With r²SCAN, we obtain for Sc₃Mg₃RhPd₂ (#189) an average volume per atom of 18.9 Å^3/atom. Calculations on perovskite KMgF3 (Pm-3m) with the Bethe-Salpeter equation (on r2SCAN's bands) yield a lowest singlet exciton binding energy from the Bethe–Salpeter equation of 1.610 eV, an energy offset ΔE of the lowest optically bright exciton from the lowest singlet state of 0.000 meV, a total oscillator strength density of the lowest-lying bright exciton of 16.32 per nm³, a f_osc (first bright exciton, optimal polarization) of 16.3 per nm³ and an exciton singlet–triplet splitting of 287.6 meV. With r²SCAN, we obtain for MS2-lithium monoboride a volumetric mass density of 1.26 g/cm^3, a cohesive energy (E_coh) of 4.07 eV per atom and a density of states at the Fermi level of 0.187 per eV per atom. With r2SCAN+rVV10, we obtain for La4Zn3As8 (P-42m) a signed spin polarisation of the current (majority +, minority −) of 0.0 %, a root mean square Fermi velocity of 10.43 10⁵ m/s, a smallest principal plasma frequency of 1.16 eV, a product of bulk resistivity and electron mean free path of 26.5 10⁻¹⁶ Ω m², a (ρλ)_min (best transport axis) of 18.2 10⁻¹⁶ Ω m² and a worst-axis ρλ product of 287.4 10⁻¹⁶ Ω m². Calculations on ordered PbZr₀.₅Ti₀.₅O₃ (#146) with HSE yield an average volume per atom of 19.0 Å^3/atom. Calculations on lithium tetrahydridogallate (LiGaH₄) (#80) with r²SCAN yield an average volume per atom of 11.0 Å^3/atom. Calculations on CoBe₁₂ (#139) with GGA-PBE yield a net spin moment of 0.00 μB per atom. With r²SCAN, we obtain for TlRa2AgTe4 (I-42m) a net spin moment of 0.00 μB per atom. With r²SCAN, we obtain for LaHgCd (#187) a maximum local magnetic moment of 0.12 μ_B, a spontaneous magnetization of 0.03 T, a Fermi-level spin polarization magnitude of 23 % and an E(lowest non-FM order) − E(FM) of 5 meV per magnetic atom. Calculations on SrBiI (#129) (wavelength: 633, thickness: 10) with PBE, from the optical spectrum yield a ħω_p (Drude) of 4.96 eV. With r²SCAN, we obtain for Pa₃Mo (#225) (remark: the magnetic order is undecided) a net spin moment of 0.26 μB per atom. With r2SCAN, from the optical spectrum, we obtain for Sc₂Zr₂Pt₃Cu (#224) a ħω_p (Drude) of 4.84 eV.